First-principles data

Calculations on a 2D form of Hf3SnSe2S6 in C2/m (1-layer slab) with PBE+D3(BJ) yield an energy of cleavage of 0.37 J/m².
With PBE+D3(BJ), we obtain for a 2D form of MoPI in P63mc (2-layer) an energy of cleavage of 1.31 J/m².
With r2SCAN+D3(BJ), we obtain for a 2D form of ScCl3 in R-3 (2-layer) an energy of cleavage of 0.19 J/m².
With PBE+D3(BJ), we obtain for a sheet of alpha-SnO in P4/nmm (1 layer) an energy of cleavage of 0.55 J/m².
Calculations on a 2D form of Mo2S3Te in P21/m (2-layer) with PBE+D3(BJ) yield an energy of cleavage of 0.53 J/m².
Calculations on a sheet of W2Se3Te in P21/m (2 layers) with PET-MAD-S 1.6+D3(BJ) (machine-learned potential) yield an energy of cleavage of 0.42 J/m².
Calculations on a 2D form of HfZrSn2S8 in Pm (1-layer slab) with PET-OMAD-S+D3(BJ) (machine-learned potential) yield an energy of cleavage of 0.56 J/m².
Calculations on a 2D form of r-BN in R3m (3-layer) with vdW-DF-C09 yield an energy of cleavage of 0.63 J/m².